Computed values

1. antifluorite Mg$_{2}$Ge (Fm$\bar{3}$m, no. 225): GGA-PBEsol lattice parameter along the a axis 6.359 Å, crystal density 3.132 g/cm³, mean distance to the closest neighbouring atom 2.753 Å, mean Ge–neighbor distance (8 nearest neighbors) 2.753 Å; vs experimental value: a = 6.38 Å (antifluorite, 298 K), density = 3.09 g/cm³ (298 K)